First-principles data

compound; system; theory; remark; C_Q (e²qQ/h) of ¹⁷O [MHz]
amorphous InGaZnO4 of low density (5.53 g/cm³); "O atom (bonded to 1 In, 2 Ga and 1 Zn; to 1 In and 2 Ga without the defect; 3.38 Å from the defect) at an O vacancy holding two H (charge +2; as one H on metal and a hydroxyl; the missing O was bonded to 1 Ga and 2 Zn; nearest metals Ga at 2.1 Å, Zn at 2.2 Å, Zn at 2.5 Å, Zn at 3.3 Å and Ga at 3.9 Å)"; LAK on r2SCAN geometries; "such values missed their lab check; a learned potential made the glass"; -2.45